At the optB88-vdW//r2SCAN+rVV10 level, the reaction [C4H7O2]* + Ru(tmm)(CO)3 → [C4H7O2]Ru(tmm)(CO)2* + CO (Ru(tmm)(CO)3 = tricarbonyl(trimethylenemethane)ruthenium) at a full inhibitor layer of butanoic acid (bound by nPrCOOH + OH* → C4H7O2* + H2O; 0.7 per nm²) on methyl-functionalized amorphous SiO<sub>2</sub> (model of SiOCH) with 2.8 Si-CH<sub>3</sub>/nm² and 1.4 OH/nm² (1.45 nm² cell) (remark: not checked against measurements; one patch of a glass that a learned potential made; the slab may have a lower form) shows a reaction energy (from the separated reactants to the adsorbed products) of 0.67 eV and a reaction energy (from the separated reactants to the separated products) of 0.92 eV.
At the detailed balance with unit sticking on r2SCAN+rVV10//rev-vdW-DF2 level, cyclo[C(CH<sub>2</sub>CH<sub>3</sub>)(SiH<sub>3</sub>)CHCHCHCH]* on Co/Si-terminated CoSi<sub>2</sub>(110) (remark: the same calculation in rev-vdW-DF2 missed its lab check on binding energies) shows a log10 of the desorption rate constant in s⁻¹ (200 °C) of -1.8, a log10 of the desorption rate constant in s⁻¹ (300 °C) of 1.8 and a log10 of the desorption rate constant in s⁻¹ (400 °C) of 4.3.